- Hg2CdZnS2Te2 in P3m1, +2% biaxial strain in (0001), no Poisson relaxation: PET-OMat-S (machine-learned potential) E_strained − E_unstrained 6.645 meV/atom, avg. in-plane stress (+ = tension) 1.700 GPa
- SrSbSe2F in P4/nmm, +2.4% biaxial strain in the (001) plane: SevenNet-l3i5+D3(BJ) (machine-learned potential) E_strained − E_unstrained 9.256 meV/atom, avg. in-plane stress (+ = tension) 2.508 GPa
- willemite-II Si3N4, (001)-plane biaxial strain: +1%: GFN1-xTB (tight binding) E_strained − E_unstrained 1.947 meV/atom, avg. in-plane stress (+ = tension) 2.982 GPa
- Ta2WMo2 in Fmmm, +0.8% uniaxial strain along [001]: PET-OMAD-S (machine-learned potential) E_strained − E_unstrained 0.645 meV/atom, longitudinal stress in uniaxial tension (+) or compression (−) 1.564 GPa